DFT results

| formula | symmetry | functional | hole mass (harmonic mean over directions) [m_e] |
|---|---|---|---|
| PbHgI4 | #166 | PBE+rVV10L | 0.908 |